Computed values

formula; symmetry; functional; energy of formation [eV/atom]
Sn4SSe2Te; Pmm2; PET-OMat-S (machine-learned potential); -0.38
Ge₇PbSn₄; P3m1; SOGGA; 0.13